Calculated properties

Q: What does PBEsol on HSE06 geometries give for Ge on the N site (Ge_N) in gallium(III) nitride (charge 0, spin 1/2, about C1 symmetry, nucleus: N with 4 Ga at 1.93 to 1.97 Å, 3.27 Å from the atom with the most spin)?
A: The a_iso(¹⁴N) is 10.1 MHz, the nitrogen-14 anisotropic hyperfine parameter (A∥ − a)/2 is 3.56 MHz, the ¹⁴N quadrupole coupling constant e²qQ/h is 0.36 MHz and the net unpaired spin inside the atomic Voronoi polyhedron is 0.071 electrons.